Al7BN8 (space group Cm), Fe on Al's site, an ordered alloy, on the 4b site with 4 N neighbours at a mean 1.90 Å
functional: DD-RSH-CAM
d$_{min}$(Fe–N), q = +3: 1.85 Å
displacement of Fe from the lattice site in charge state +3: 0.09 Å
d$_{min}$(Fe–N), q = +2: 1.82 Å
displacement of Fe from the lattice site in charge state +2: 0.10 Å
d$_{min}$(Fe–N), q = 0: 1.92 Å
displacement of Fe from the lattice site in charge state 0: 0.03 Å